DFT results

amorphous InGaZnO4, Ga atom (bonded to 4 O; 3.51 Å from the defect) at an O vacancy (charge 0; the missing O was bonded to 1 In, 1 Ga and 2 Zn; nearest metals Ga at 1.5 Å, Zn at 1.7 Å, In at 2.3 Å, Zn at 2.6 Å and Zn at 3.3 Å)
functional: LAK on r²SCAN geometries
remark: such values missed their lab check; a learned potential made the glass
C_Q(⁷¹Ga): -12.3 MHz